Computed values

| crystal | symmetry | functional | remark | result |
|---|---|---|---|---|
| BaCu<sub>2</sub>O<sub>2</sub>(100) (I4<sub>1</sub>/amd) deposited on Ba<sub>3</sub>V<sub>2</sub>O<sub>8</sub>(0001) (R-3m) | - | r2SCAN+rVV10 | - | ideal work of separation 0.817 J m-2; d<sub>min</sub> (film–substrate) 1.82 Å; interface dipole potential step ΔV 1.37 eV |
| Sr<sub>2</sub>TiO<sub>4</sub>(001) (I4/mmm) covered by ErMg(100) (Pm-3m) | - | r2SCAN+rVV10 with HSE06 band edges | this method failed a lab check: a barrier's change between two metals on one substrate; 4f levels left out | n-type SBH -0.0984 eV; p-type SBH 3.63 eV |
| Pm-3m SrMg(110) on Pm-3m FeNi3(100), fit 3 | - | r2SCAN+rVV10 | - | ideal work of separation 2.47 J m-2; d<sub>min</sub> (film–substrate) 2.57 Å; work function of SrMg minus that of FeNi<sub>3</sub> -1.85 eV |
| NiB4 | R-3m | r2SCAN+rVV10 | - | r2SCAN+rVV10 work of adhesion W<sub>ad</sub> with Cu(001) 3.65 J m-2; interfacial energy γ with the copper (001) surface calculated using r2SCAN+rVV10 0.94 J m-2; ratio of work of adhesion to work of cohesion for the interface with Cu(001) (DFT, r2SCAN+rVV10) 0.89 |